Computed values

formula; symmetry; case; functional; remark; result
zinc-blende GaAs; F-43m; Pd on Ga's site, net spin 2 μB at charge +1 and 3 μB at charge 0; DFT-HSE06; the spin is unsure; "transition level ε(+1/0) measured from the VBM 0.09 eV; transition level ε(+1/0) measured down from the CBM 1.26 eV"
Ge self-diffusion in bulk diamond-cubic Ge; -; charge state q = 0; DFT-HSE06; not checked against measurements; "Ge vacancy formation energy 3.46 eV; E_f(Ge_i) 3.77 eV"
O vacancy near the amorphous La2O3/amorphous SiO2 interface; -; in the amorphous La2O3, 3.1 Å away from interface 1; DFT-HSE06; "one site in one model; the glass itself may hold the carrier; a lower structure may be missing; this method missed its lab check"; E_t − E_v (+2/+1), a-La2O3 3.81 eV
GaAlSb2; P-4m2; interstitial Mg, an ordered alloy; r2SCAN+rVV10; -; Bader charge of the Mg atom in charge state +2 1.63 e